{"formula": "otherwise H-terminated Si(110)", "case": "reaction F* + H* → HF(g) (recombinative desorption) at two bonded surface atoms (Si-F and Si-H), surface supercell of 1.25 nm²", "xc": "RPBE//r²SCAN+rVV10", "remark": "r2SCAN+rVV10 missed its lab check on barriers", "activation barrier [eV]": 2.90, "reverse activation energy from the adsorbed products [eV]": 0.18, "overall energy barrier including desorption (largest rise from any state to a later one) [eV]": 2.90}
{"formula": "α-quartz SiO2(0001) with 9.7 F per nm²", "case": "etch step (*O)2SiF2 + COF2(g) → (*O)SiF3 + *OCOF (COF2 breaking the Si-O back bond), 1.44 nm² cell", "xc": "HSE06-D3(BJ)//r²SCAN+rVV10", "remark": "r2SCAN+rVV10 missed its lab check on barriers", "activation barrier relative to the adsorbed reactants [eV]": 2.38, "relative TS energy (separated reactants = 0) [eV]": 2.17, "reverse barrier [eV]": 1.44, "overall E_a (max. rise from any state to a later state) [eV]": 2.38}
{"formula": "clean Si(001)-2×1", "case": "reaction SiH3CH3(g) → SiH2CH3* + H* (dissociative adsorption; SiH2CH3 goes to the Ge atom and H to the Si atom) at neighbouring atoms of two dimers in one row (bare Si and bare Ge), 2.36 nm² cell", "xc": "r²SCAN+rVV10", "remark": "this method missed its lab check on barriers; a state with two lone dangling bonds may have a lower, spin-polarized form", "activation barrier relative to the adsorbed state [eV]": 0.54, "saddle-point energy relative to the separated reactants [eV]": -0.03, "reverse barrier [eV]": 1.92}
{"formula": "amorphous Al2O3 with 7.2 OH per nm²", "case": "reaction triazole → C2H2N3* + H* (by N-H scission; triazole = 1,2,4-triazole), 1.11 nm² cell", "xc": "ωB97M-V//r²SCAN+rVV10", "remark": "r2SCAN+rVV10 missed its lab check on barriers; includes a surface proton's move; one patch of a glass that a learned potential made; other bonds change too; the slab has a lower form", "activation energy from the adsorbed state [eV]": 0.88}